DFT results

Q: What does DFT-r2SCAN give for Nb on Ir's site at the coherent twin boundary on (111) in Ir [Fm$\bar{3}$m] (remark: this method missed its lab check; the reference site may not be converged)?
A: The Δγ per 1% of sites (dilute random solution estimate) is -10.8 mJ/m².

Q: What does DFT-r2SCAN give for Mo on Ru's site at the I1 stacking fault on (0001) in Ru [P6$_{3}$/mmc] (remark: this method missed its lab check; the reference site may not be converged)?
A: The Δγ per 1% of sites (dilute random solution estimate) is -2.5 mJ/m².

Task: estimate the DFT-r2SCAN result for Nb on Au's site at the intrinsic stacking fault on (111) in Au [Fm-3m] (remark: this method missed its lab check).
Answer: Δγ per 1% of sites (dilute random solution estimate) 6.3 mJ/m²

Task: estimate the DFT-r2SCAN result for Os on Pt's site at the intrinsic stacking fault on (111) in Pt [Fm-3m] (remark: this method missed its lab check).
Answer: Δγ per 1% of sites (dilute random solution estimate) -1.4 mJ/m²

Q: What does DFT-r2SCAN give for Mo on Cu's site at the coherent twin boundary on (111) in Cu [Fm$\bar{3}$m] (remark: this method missed its lab check)?
A: The Δγ per 1% of sites (dilute random solution estimate) is 2.5 mJ/m².

Task: estimate the DFT-r2SCAN result for Bi on Hf's site at the I2 stacking fault on (0001) in Hf [P6$_{3}$/mmc] (remark: this method missed its lab check).
Answer: Δγ per 1% of sites (dilute random solution estimate) -36.6 mJ/m²

Task: estimate the DFT-r2SCAN result for Hf on Zr's site at the I2 stacking fault on (0001) in Zr [P63/mmc] (remark: this method missed its lab check).
Answer: Δγ per 1% of sites (dilute random solution estimate) 0.2 mJ/m²

Q: What does DFT-r2SCAN give for Cd on Re's site at the I2 stacking fault on (0001) in Re [P63/mmc] (remark: this method missed its lab check; the reference site may not be converged)?
A: The Δγ per 1% of sites (dilute random solution estimate) is -1.4 mJ/m².

Task: estimate the r2SCAN (VASP) result for Rh on Al's site at the coherent twin boundary on (111) in Al [Fm-3m] (remark: this method missed its lab check).
Answer: Δγ per 1% of sites (dilute random solution estimate) 6.3 mJ/m²

Task: estimate the DFT-r2SCAN result for Sc on Rh's site at the intrinsic stacking fault on (111) in Rh [Fm$\bar{3}$m] (remark: this method missed its lab check).
Answer: Δγ per 1% of sites (dilute random solution estimate) -18.3 mJ/m²

Task: estimate the r2SCAN (VASP) result for Mo on Sc's site at the coherent twin boundary on (111) in Al$_{3}$Sc [Pm$\bar{3}$m] (mirror twin) (remark: not checked against measurements; the reference site may not be converged; no larger than its uncertainty).
Answer: change in the fault energy per 1% of sites (of the Sc sites, estimated for a dilute random solution) -0.1 mJ/m²

Q: What does DFT-r2SCAN give for Si on Os's site at the I2 stacking fault on (0001) in Os [P6$_{3}$/mmc] (remark: this method missed its lab check; the reference site may not be converged)?
A: The Δγ per 1% of sites (dilute random solution estimate) is -27.5 mJ/m².

Task: estimate the r2SCAN (VASP) result for Au on Ag's site at the intrinsic stacking fault on (111) in Ag [Fm$\bar{3}$m] (remark: this method missed its lab check; no larger than its uncertainty).
Answer: Δγ per 1% of sites (dilute random solution estimate) 0.3 mJ/m²

Q: What does r2SCAN (VASP) give for Se on Si's site at the coherent twin boundary on (111) in Si [Fd$\bar{3}$m] (charge state 0) (remark: not checked against measurements; no larger than its uncertainty)?
A: The Δγ per 1% of sites (dilute random solution estimate) is -0.4 mJ/m².

Q: What does DFT-r2SCAN give for Ta on Ti's site at the I2 stacking fault on (0001) in Ti [P6$_{3}$/mmc] (remark: this method missed its lab check)?
A: The Δγ per 1% of sites (dilute random solution estimate) is -12.1 mJ/m².

Task: estimate the r2SCAN (VASP) result for Si on Ge's site at the extrinsic stacking fault on (111) in Ge [Fd-3m] (charge 0) (remark: not checked against measurements; no larger than its uncertainty).
Answer: Δγ per 1% of sites (dilute random solution estimate) -0.2 mJ/m²

Q: What does r2SCAN (VASP) give for Tl on Ga's site at the intrinsic stacking fault on (111) in GaAs [F$\bar{4}$3m] (charge state 0) (remark: not checked against measurements; no larger than its uncertainty)?
A: The change in the fault energy per 1% of sites (of the Ga sites, estimated for a dilute random solution) is -0.2 mJ/m².